crystal, space group, case, observed, theory, result
CaTi₂O₅, Cmcm, -, -, r2SCAN, volume 12.6 Å³ per atom
ScFeSi, Pnma, -, -, r2SCAN, bulk elastic modulus 113 GPa
YScGe, P4/nmm, -, -, r2SCAN, mass density 4.93 g/cm3; signed distance to the hull of all other phases (positive above) 25 meV atom⁻¹; atomization energy per atom 4.84 eV atom⁻¹; density of states at the Fermi level 0.62 per eV per atom
Ag2CdSnTe4, I4/mmm, no spin, -, r²SCAN+rVV10, volume 26.7 Å³ per atom
GdRhH₂, P4/mmm, -, -, r2SCAN, net magnetic moment μ 1.82 μB per atom
MnBr2, C2/m, -, "MnBr2 (trigonal, P-3m1): ordered moment = 5 μB (for Mn, 1.35 K)", r²SCAN+U, largest atom-resolved magnetic moment 4.56 Bohr magnetons; spontaneous magnetization 0.24 T; FM stabilisation energy against the most favourable competing order -18 meV per magnetic atom
barium metatantalate, P3̄1m, -, "BaTa2O6 (hexagonal, P6/mmm): density = 7.65 g/cm³ (experimental density)", r2SCAN, mass density 7.02 g/cm3; signed distance to the hull of all other phases (positive above) 17 meV atom⁻¹; atomization energy per atom 7.15 eV atom⁻¹
Gd₂Rh₂Pd₂P₃, I4̄m2, -, -, r2SCAN, shear elastic modulus 48 GPa; Young's modulus E 129 GPa
MnFeO₃, Cc, -, "MnFeO3 (bixbyite, Ia-3): density = 5.032 g/cm³ (X-ray)", r²SCAN+U, mass density 5.17 g/cm3; signed distance to the hull of all other phases (positive above) 33 meV atom⁻¹
Pb2CdF6, P-3m1, -, -, PBE, net magnetic moment μ 0.00 μB per atom
Li₂MgCdSb₂, P4̄m2, -, -, HSE06, net magnetic moment μ 0.00 μB per atom
KMo₂F₇, P2/m, -, -, PBE, mass density 3.15 g/cm3; signed distance to the hull of all other phases (positive above) 24 meV atom⁻¹; atomization energy per atom 4.58 eV atom⁻¹
ZrCuSiP, P4/nmm, -, -, r2SCAN, shear elastic modulus 96 GPa
WFeB, P-62m, -, -, r2SCAN, volume 10.4 Å³ per atom
BaAu(CN)₃, P4/nmm, -, -, r2SCAN, net magnetic moment μ 0.00 μB per atom
Ag₃SCl, Pm3̄m, -, -, r2SCAN, volume 22.5 Å³ per atom